## gaseous SnHMe, name: hydrido(methyl)tin
PBE0-D3(BJ)//ωB97X-D3(BJ) results
remark: not checked against measurements
first vertical ionization energy: 8.32 eV
AIE (cation rearranges): 7.15 eV
vertical electron affinity: 0.91 eV
adiabatic electron affinity: 0.99 eV
vertical detachment energy of the anion: 0.98 eV

## pristine RuAl(110), surface Ru atom (bonded to 6 Al and 4 Ru, and to 3 C of the adsorbate; 0.2 Å above the adsorbate-free surface's top heavy atom) beside reacted MgCp2 (split into C5H5Mg (on Al and Ru) and C5H5 (on Ru)), coverage 1.00 per nm²
RPBE ΔSCF on r²SCAN+rVV10 geometries results
remark: its lab check passed, but had no case like this; other products may be lower
Ru 3d5/2 CLS relative to the substrate component: 0.62 eV

## gaseous SnCl4, name: tin tetrachloride
binary-encounter-Bethe (BEB) theory on Hartree-Fock orbitals with an ωB97M-V threshold results
remark: not checked against measurements
k_ion (Maxwellian electrons, k_BT = 2 eV): 1.8e-16 m³/s
k_ion (Maxwellian electrons, k_BT = 3 eV): 2.1e-15 m³/s
k_ion (Maxwellian electrons, k_BT = 5 eV): 1.7e-14 m³/s
k_ion (Maxwellian electrons, k_BT = 10 eV): 1e-13 m³/s

## amorphous In-Ga-Zn oxide (In:Ga:Zn = 2:2:1), In atom (bonded to 6 O; 3.94 Å from the defect) at interstitial H (charge -1; as H on metal; nearest metals Zn at 1.9 Å, In at 1.9 Å, In at 2.1 Å, In at 3.2 Å and In at 3.3 Å)
r²SCAN results
remark: not checked against measurements; a learned potential made the glass; usually not the lowest form at this charge; without the cell's charged background, about 0.2 eV higher per unit of positive charge; with the core hole its sign may differ
initial-state In 1s core-level binding energy shift relative to the In average in the defect-free film: -0.09 eV
initial-state ΔBE(In 1s) vs. the same atom without the defect: -0.11 eV

## (OH + H)/Si(100)-(2×1) (one pair per dimer, all OH on one side of the row), O atom (in C3H6O2; bonded to C, and to Si of the surface) of reacted EtCOOH (inserted into a surface Si-Si bond), coverage 0.85 per nm²
r²SCAN on r²SCAN+rVV10 geometries results
remark: other products may be lower
Bader effective charge of oxygen in the ground state: -1.41 e
O Bader charge (core-hole state, incl. hole charge): -0.82 e
ΔN_Bader of the adsorbate (core-hole state minus ground state, overestimates charge transfer): 0.31

## fourth intermediate in the aqueous cleavage of the Si-N bond of Si(NH2)F2-NH2 (a cluster model of silicon nitride) by F⁻, 3 further explicit waters, etchant at 1 mol/L, associative path; at this point: adduct
ωB97M-V/SMD//B3LYP-D4 results
Wiberg index of the scissile Si–N bond to the leaving group: 0.39
IAO atomic charge at the Si centre: 1.90 e
IAO charge on the leaving N: -0.76 e
Si-O WBO (newly formed bond): 0.56

## reactant complex of the gas-phase reaction Si(CH3)3(NHSi(CH3)3) + Si(OH)(CH3)(OSiH3)2 → Si(CH3)(OSiH3)2(OSi(CH3)3) + Si(CH3)3(NH2), singlet; second reactant: a molecular model of a silanol beside a methyl; surface modeled: a low-k organosilicate
ωB97X-D3(BJ) results
distance between the Si and N atoms whose bond is broken in the reaction: 1.75 Å
Mayer bond order of the reaction's scissile Si–N bond: 0.99
distance between the H and O atoms whose bond is broken in the reaction: 0.98 Å
Mayer bond order of the reaction's scissile H–O bond: 0.85
d(Si–O) for the bond formed by the reaction: 3.67 Å
Mayer bond order of the Si–O bond formed in the reaction: 0.02

## bare β-Si3N4(0001), reaction Si2Cl6 → SiCl3* + SiCl3* (dissociative adsorption; SiCl3 = trichlorosilyl), 1.50 nm² cell
r²SCAN+rVV10 results
remark: other bonds change too
zero-point correction to the reaction energy (from the separated reactants to the product): 0.07 eV